DFT results

Calculations on As2SSeZr2 (Imm2) with r²SCAN yield a mean Bader charge (Zr) of 1.88 e, a mean Bader charge (As) of -0.82 e, a mean Bader charge (Se) of -1.00 e and a mean Bader charge (S) of -1.13 e. Calculations on CrHgO6Pb2 (P-1) with r2SCAN+rVV10 yield a hole mass (at 15° from c) of 1.9 m_e, a hole mass (at 5° from a) of 2.5 m_e and a hole mass (at 15° from the normal to the ac plane) of 7.1 m_e. Calculations on YV2Co10 (Immm) with r²SCAN yield an electrons per atom (filled shells, Y 4d) of 2.4, a band centre from the Fermi level (filled shells, Y 4d) of -2.76 eV, an electrons per atom (filled shells, V 3d) of 4.0, a band centre from the Fermi level (filled shells, V 3d) of -2.00 eV, an electrons per atom (filled shells, Co 3d) of 7.8 and a band centre from the Fermi level (filled shells, Co 3d) of -2.84 eV. With r2SCAN+rVV10, we obtain for C8H7O2RbTe (P21/c) a mean Bader basin volume (Rb) of 27.8 Å³, a mean Bader basin volume (H) of 6.6 Å³, a mean Bader basin volume (C) of 10.3 Å³, a mean Bader basin volume (O) of 14.8 Å³ and a mean Bader basin volume (Te) of 52.3 Å³.